{"compound": "fourth transition state in the aqueous cleavage of the Ge-O bond of GeF3-OSi(OH)3 (a cluster model of a silicate of Ge) by HF", "system": "3 further explicit waters, etchant at 1 mol/L, associative path; at this point: Ge-O breaks and H transfer", "method": "ωB97M-V/SMD//B3LYP-D4", "Ge-O WBO (bond to leaving group)": 0.03, "intrinsic atomic orbital (IAO) charge on the Ge center [e]": 1.91, "leaving O atom charge (IAO) [e]": -0.92}
{"compound": "third intermediate in the aqueous cleavage of the Ge-O bond of Ge(OH)3-OSiH3 (a cluster model of SiGe's oxide) by water", "system": "4 further explicit waters, in pure water, associative path; at this point: adduct", "method": "ωB97M-V/SMD//B3LYP-D4", "Ge-O WBO (bond to leaving group)": 0.33, "intrinsic atomic orbital (IAO) charge on the Ge center [e]": 1.74, "leaving O atom charge (IAO) [e]": -0.84}
{"compound": "the third transition state in the aqueous cleavage of the Ge-O bond of Ge(GeH3)(OH)2-OGeH3 (a cluster model of germanium's native oxide) by HF with H3O⁺", "system": "3 further explicit waters, etchant at 1 mol/L, its parts already together, associative path; at this point: Ge-O breaks", "method": "ωB97M-V/SMD//B3LYP-D4", "Ge-O WBO (bond to leaving group)": 0.05, "intrinsic atomic orbital (IAO) charge on the Ge center [e]": 1.39, "leaving O atom charge (IAO) [e]": -0.87}
{"compound": "aqueous F⁻ + Ge(OH)-OGeOH (GeO cluster model), fourth transition state of Ge-O bond cleavage", "system": "3 further explicit waters, etchant at 1 mol/L, associative path; at this point: Ge-F forms and Ge-O breaks", "method": "ωB97M-V/SMD//B3LYP-D4", "Ge-O WBO (bond to leaving group)": 0.33, "intrinsic atomic orbital (IAO) charge on the Ge center [e]": 0.83, "leaving O atom charge (IAO) [e]": -0.77, "Wiberg index for the partially formed Ge-F bond": 0.10}
{"compound": "third transition state in the aqueous cleavage of the Ge-O bond of Ge(OH)F2-OSiH3 (a cluster model of SiGe's oxide) by HF2⁻", "system": "3 further explicit waters, etchant at 1 mol/L, associative path; at this point: H transfer", "method": "ωB97M-V/SMD//B3LYP-D4", "Ge-O WBO (bond to leaving group)": 0.43, "intrinsic atomic orbital (IAO) charge on the Ge center [e]": 1.83, "leaving O atom charge (IAO) [e]": -0.88}
{"compound": "earliest intermediate in the hydrolysis under H3O⁺ acid of the Ge-O bond joining Ge(OH) to OGeOH (a GeO cluster model) in water", "system": "3 further explicit waters, etchant at 1 mol/L, associative path; at this point: adduct", "method": "ωB97M-V/SMD//B3LYP-D4", "Ge-O WBO (bond to leaving group)": 0.75, "intrinsic atomic orbital (IAO) charge on the Ge center [e]": 0.87, "leaving O atom charge (IAO) [e]": -0.91}
{"compound": "the second transition state in the aqueous cleavage of the Ge-O bond of Ge(OH)3-OSiH3 (a cluster model of SiGe's oxide) by water", "system": "1 further explicit water, in pure water, associative path; at this point: Ge-O breaks and 2 H transfers", "method": "ωB97M-V/SMD//B3LYP-D4", "Ge-O WBO (bond to leaving group)": 0.50, "intrinsic atomic orbital (IAO) charge on the Ge center [e]": 1.73, "leaving O atom charge (IAO) [e]": -0.98}
{"compound": "fourth intermediate in the aqueous cleavage of the Ge-O bond of Ge(OH)F2-OSiH3 (a cluster model of SiGe's oxide) by water", "system": "3 further explicit waters, in pure water, associative path; at this point: adduct", "method": "ωB97M-V/SMD//B3LYP-D4", "Ge-O WBO (bond to leaving group)": 0.33, "intrinsic atomic orbital (IAO) charge on the Ge center [e]": 1.78, "leaving O atom charge (IAO) [e]": -0.83}
{"compound": "the third transition state in the aqueous cleavage of the Ge-O bond of Ge(OH)3-OGe(OH)3 (a cluster model of GeO2) by HF", "system": "1 further explicit water, etchant at 1 mol/L, associative path; at this point: 2 H transfers", "method": "ωB97M-V/SMD//B3LYP-D4", "Ge-O WBO (bond to leaving group)": 0.56, "intrinsic atomic orbital (IAO) charge on the Ge center [e]": 1.78, "leaving O atom charge (IAO) [e]": -0.95}
{"compound": "TS3 of F⁻ attack on the Ge-O bond of the Ge(SiH3)3-OH cluster model of SiGe in aqueous solution", "system": "3 further explicit waters, etchant at 1 mol/L, associative path; at this point: Ge-O breaks and H transfer", "method": "ωB97M-V/SMD//B3LYP-D4", "Ge-O WBO (bond to leaving group)": 0.16, "intrinsic atomic orbital (IAO) charge on the Ge center [e]": 0.37, "leaving O atom charge (IAO) [e]": -0.80}